According to r2SCAN+rVV10, a two-dimensional structure of TaHf$_{2}$Se$_{6}$ in R$\bar{3}$ (4 layers) has a DOS near E$_{F}$ (about ±0.2 eV) of 0.405 states/eV per atom.
At the r2SCAN level, the (11-20) surface of Co2PdNi5 in R3m (5.0 Å film) shows a DOS near E$_{F}$ (about ±0.2 eV) of 0.820 states/eV per atom, a spin polarization near E$_{F}$ of -63.60 % and a max. atomic spin moment m$_{s}$ of 2.151 Bohr magnetons.
According to PBEsol, Al$_{2}$Au$_{2}$Y in I4/mmm has a DOS near E$_{F}$ (about ±0.2 eV) of 0.498 states/eV per atom.
At the HSE06 level, the (001) surface of Ta3WMo in C2/m (11.1 Å film) shows a DOS near E$_{F}$ (about ±0.2 eV) of 0.655 states/eV per atom.
According to r2SCAN, the (010) surface of Co2PtNi4 in Imm2 (7.0 Å film) has a DOS near E$_{F}$ (about ±0.2 eV) of 1.042 states/eV per atom, a spin polarization near E$_{F}$ of -71.95 % and a max. atomic spin moment m$_{s}$ of 2.097 Bohr magnetons.
At the r2SCAN+SOC level, BaPt$_{2}$GeBi in P2$_{1}$/m shows a DOS near E$_{F}$ (about ±0.2 eV) of 0.326 states/eV per atom.
According to r2SCAN, the BiTi$_{2}$Zr$_{2}$Sb (100) surface in I4mm (4.0 Å film) has a DOS near E$_{F}$ (about ±0.2 eV) of 1.184 states/eV per atom.
According to mBEEF, La4AgZn2Al in R-3m has a DOS near E$_{F}$ (about ±0.2 eV) of 0.934 states/eV per atom.
According to r2SCAN, the AuLa$_{4}$Br$_{5}$ (010) surface in C2/m (8.1 Å film) has a DOS near E$_{F}$ (about ±0.2 eV) of 0.613 states/eV per atom.
According to LDA, V3Se4 in C2/m (remark: not the ground state) has a DOS near E$_{F}$ (about ±0.2 eV) of 0.562 states/eV per atom, a spin polarization near E$_{F}$ of 11.24 % and a max. atomic spin moment m$_{s}$ of 1.673 Bohr magnetons.
At the r2SCAN+SOC level, Zn$_{3}$AuMg$_{4}$ in R$\bar{3}$m shows a DOS near E$_{F}$ (about ±0.2 eV) of 0.282 states/eV per atom.
According to HISS, the (100) surface of ZrGa2Al in I-4m2 (7.7 Å film) has a DOS near E$_{F}$ (about ±0.2 eV) of 0.386 states/eV per atom.
At the vdW-DF-cx level, the ZnSr$_{2}$Ba (110) surface in P4mm (5.7 Å film) shows a DOS near E$_{F}$ (about ±0.2 eV) of 0.734 states/eV per atom.
According to HSE06, FePdOTe in P4/nmm has a DOS near E$_{F}$ (about ±0.2 eV) of 0.362 states/eV per atom, a spin polarization near E$_{F}$ of -15.70 % and a max. atomic spin moment m$_{s}$ of 3.713 Bohr magnetons.
According to HSEsol, the (100) surface of ThIrSi3 in I4mm (8.5 Å film) has a DOS near E$_{F}$ (about ±0.2 eV) of 0.240 states/eV per atom.
At the HISS level, the (11-20) surface of PtAg3 in R-3m (8.4 Å film) (remark: doubtful) shows a DOS near E$_{F}$ (about ±0.2 eV) of 0.261 states/eV per atom.
At the HSE06 level, the NbTaSc$_{2}$Ge$_{2}$ (001) surface in P$\bar{4}$m2 (7.4 Å film) (remark: doubtful) shows a DOS near E$_{F}$ (about ±0.2 eV) of 0.561 states/eV per atom.
According to PBEsol, a (10$\bar{1}$0)-oriented film of AlCu$_{2}$Ba (about 7 Å thick (on the ordered crystal's own axes), with Co for the outermost Cu) (remark: doubtful) has a DOS near E$_{F}$ (about ±0.2 eV) of 0.840 states/eV per atom.
According to HSE12s, PbAgDy in P6$_{3}$mc has a DOS near E$_{F}$ (about ±0.2 eV) of 0.132 states/eV per atom, a spin polarization near E$_{F}$ of 34.41 % and a max. atomic spin moment m$_{s}$ of 5.078 Bohr magnetons.
According to r2SCAN, the (100) surface of SrIr2SnSb in P4/nmm (6.6 Å film) has a DOS near E$_{F}$ (about ±0.2 eV) of 0.563 states/eV per atom.
At the r2SCAN level, the Al$_{2}$Ru$_{3}$TaTi$_{4}$ (110) surface in P4mm (8.5 Å film) shows a DOS near E$_{F}$ (about ±0.2 eV) of 0.599 states/eV per atom.
At the HSE06 level, the Al$_{3}$Co$_{2}$Ti (110) surface in P4/mmm (7.9 Å film) shows a DOS near E$_{F}$ (about ±0.2 eV) of 0.356 states/eV per atom, a spin polarization near E$_{F}$ of 29.82 % and a max. atomic spin moment m$_{s}$ of 1.527 Bohr magnetons.
At the HSE06 level, the B19′ PdTi (010) surface (9.0 Å film) shows a DOS near E$_{F}$ (about ±0.2 eV) of 0.826 states/eV per atom.
At the r2SCAN level, the (11-20) surface of IrB in P-6m2 (13.6 Å film) shows a DOS near E$_{F}$ (about ±0.2 eV) of 0.413 states/eV per atom.
According to PBEsol, the Ni$_{3}$Sb (100) surface in I4/mmm (9.2 Å film) has a DOS near E$_{F}$ (about ±0.2 eV) of 1.190 states/eV per atom.
At the HISS level, Mo$_{2}$W$_{4}$Nb in Fmm2 shows a DOS near E$_{F}$ (about ±0.2 eV) of 0.309 states/eV per atom.
According to HSE06, a (010) film of CuP4 (about 7 Å thick, with Sb for the outermost P) has a DOS near E$_{F}$ (about ±0.2 eV) of 0.333 states/eV per atom.
According to PBEsol, the Ga$_{3}$PdLa$_{3}$Ge$_{2}$ (10$\bar{1}$0) surface in P$\bar{6}$2m (18.8 Å film) has a DOS near E$_{F}$ (about ±0.2 eV) of 0.502 states/eV per atom.
According to PBEsol, InCuGd in P$\bar{6}$2m has a DOS near E$_{F}$ (about ±0.2 eV) of 0.543 states/eV per atom, a spin polarization near E$_{F}$ of -6.07 % and a max. atomic spin moment m$_{s}$ of 7.028 Bohr magnetons.
According to BEEF-vdW, the (110) surface of MoP in I41md (4.5 Å film) has a DOS near E$_{F}$ (about ±0.2 eV) of 0.985 states/eV per atom.
According to HSEsol, the ordered W$_{0.5}$Mo$_{0.5}$Ge$_{2}$ (110) surface in P4/mmm (9.3 Å film) has a DOS near E$_{F}$ (about ±0.2 eV) of 0.447 states/eV per atom.
According to r2SCAN, PtZr$_{3}$N in Cmcm has a DOS near E$_{F}$ (about ±0.2 eV) of 0.485 states/eV per atom.